First-principles data

r²SCAN+rVV10 run on Li2Si2Se5 in P21 finished: formation energy from the elements = -0.8 eV atom⁻¹
DFT-PBE run on BaCuSb in P63/mmc finished: mean atomic volume = 30 A^3/atom
DFT-r2SCAN run on rhombohedral LaReOs₃As₁₂ in #148 finished: formation energy from the elements = -0.4 eV atom⁻¹
r²SCAN+U run on Ac2CoMnO6 in Fm-3m finished: ρ_calc = 9.00 g/cm³, decomposition energy ΔE_d (compound minus competing phases) = -64 meV atom⁻¹
HSEsol run on orthorhombic Mg₂SiC₂ in #72 finished: formation energy from the elements = 0.1 eV atom⁻¹
r²SCAN+rVV10 run on PbSnO2 in Pc finished: magnetic moment per atom = 0.0 μB/atom
HSEsol run on trigonal Na₂PdC₂ in #164 finished: magnetic moment per atom = 0.0 μB/atom
DFT-r2SCAN run on orthorhombic MDH in #31 finished: calculated E_g (direct) = 5.20 eV